{"formula": "bare (111)-oriented Ir", "case": "band of the symmetric Ir-Si stretch of SiH bonded to three Ir (mixed with the bend of IrH bonded to 9 Ir and Si; 2 modes per cell) at the reacting site after the step SiH2Cl* → SiH2* + Cl* (earlier: SiH2Cl2 dissociates at its bond to Cl), cell covering 1.0 square nanometres", "xc": "rev-vdW-DF2", "remark": "one H had left the Si atom beforehand, which the equation doesn't show; the product may have lower forms", "average bond length for the stretching mode [Å]": 2.332}
{"formula": "amorphous HfO2 with 6.7 OH per nm²", "case": "band of the O-H stretch of hydrogen-bonded OH bonded to two Hf (one mode per cell) at the reacting site before the step O-H* + SiMe3(NMe2) → O-SiMe3* + HNMe2, 1.2 nm² cell", "xc": "PBEsol", "remark": "one small patch, and a learned potential made the glass", "average bond length for the stretching mode [Å]": 0.994}
{"formula": "bare (0001)-oriented Ru", "case": "band of the symmetric Ru-C stretch of CH3 bonded to three Ru (one mode per cell) at the reacting site after the step NMe2* → NMe* + CH3* (earlier: NMe2 is adsorbed alone), cell covering 1.0 square nanometres", "xc": "r²SCAN+rVV10", "remark": "the product may have lower forms", "average bond length for the stretching mode [Å]": 2.291, "Cartesian harmonic force constant k coupling the two atoms along their bond [eV/Å²]": 2.1}
{"formula": "α-cristobalite SiO₂(101) surface with 4.9 single silanol groups per nm²", "case": "band of the symmetric Ru-C stretch of CH bonded to two C and Ru (mixed with the skeletal bend at Ru bonded to seven C and O; one mode per cell) at the reacting site after the step O-H* + RuCpEt(CO)2 → O-Ru(C5H5)(CO)2* + C2H6, cell covering 1.6 square nanometres", "xc": "r²SCAN+rVV10", "remark": "the product may have lower forms", "average bond length for the stretching mode [Å]": 2.289, "Cartesian harmonic force constant k coupling the two atoms along their bond [eV/Å²]": 3.6}
{"formula": "bare (110)-oriented W", "case": "band of the Mo-O stretch of O bonded to Mo and W (mixed with the W-O stretch of O bonded to Mo and W; one mode per cell) at the reacting site before the step MoO2Cl* → MoO2* + Cl* (earlier: MoO2Cl2 dissociates at its bond to Cl), cell covering 1.1 square nanometres", "xc": "r²SCAN+rVV10", "remark": "other bonds also changed, which the equation doesn't show", "average bond length for the stretching mode [Å]": 1.877, "Cartesian harmonic force constant k coupling the two atoms along their bond [eV/Å²]": 14.8, "proportion of the band due to the named motion [%]": 62}
{"formula": "bare (110)-oriented Mo", "case": "band of the symmetric C-H stretch of CH3 bonded to C (2 modes per cell) at the reacting site after the step Ru(dmbd)(CO)3 → Ru(dmbd)(CO)2* + CO* (dmbd = 2,3-dimethylbutadiene), cell covering 1.1 square nanometres", "xc": "r²SCAN+rVV10", "remark": "the product may have lower forms", "average bond length for the stretching mode [Å]": 1.095, "Cartesian harmonic force constant k coupling the two atoms along their bond [eV/Å²]": 29.3}
{"formula": "β-Si3N4(10-10) with 4.5 NH2 and 4.5 NH per nm²", "case": "band of the N-H stretch of hydrogen-bonded NH2 bonded to Hf and Si (one mode per cell) at the reacting site after the step N-H* + HfCl4 → N-HfCl3* + HCl, 1.3 nm² cell", "xc": "PBEsol", "remark": "the product may have lower forms", "average bond length for the stretching mode [Å]": 1.062}
{"formula": "hydroxyl-terminated α-Al₂O₃(0001) (15.3 μ-OH/nm²)", "case": "band of the Al-O stretch of OH bonded to two Al (3 modes per cell) at the reacting site after the step O-H* + HfBr4 → O-HfBr3* + HBr, cell covering 1.4 square nanometres", "xc": "r²SCAN+rVV10", "remark": "the product may have lower forms", "average bond length for the stretching mode [Å]": 1.797, "Cartesian harmonic force constant k coupling the two atoms along their bond [eV/Å²]": 12.1}
{"formula": "amorphous InGaZnO₄ surface model (OH coverage = 6.9 nm⁻²)", "case": "band of the symmetric Al-C stretch of CH3 bonded to Al (mixed with the rock of CH3 bonded to Al; one mode per cell) at the reacting site before the step O-H* + O-AlMe2* → (O)2AlMe* + CH4 (earlier: AlMe3 monomer binds at O-H and loses Me as CH4), cell covering 1.2 square nanometres", "xc": "rev-vdW-DF2", "remark": "one small patch, and a learned potential made the glass", "average bond length for the stretching mode [Å]": 1.977}
{"formula": "bare (0001)-oriented Co", "case": "band of the C-N stretch of NH bonded to C and two Co (one mode per cell) at the reacting site after the step aniline → NHPh* + H* (aniline dissociates at a bond to H), cell covering 0.8 square nanometres", "xc": "PBEsol", "remark": "the product may have lower forms", "average bond length for the stretching mode [Å]": 1.397}
{"formula": "clean Si(001)-2×1", "case": "band of the symmetric Si-Cl stretch of Cl bonded to Si (mixed with the Si-Si stretch of Si bonded to three Cl and Si; the higher in wavenumber of 2 such; one mode per cell) at the reacting site after the step SiHCl3(g) → SiCl3* + H* (at the two atoms of one dimer (bare Si and bare Si)), 2.4 nm² cell", "xc": "PBEsol", "remark": "the product may have lower forms", "average bond length for the stretching mode [Å]": 2.061}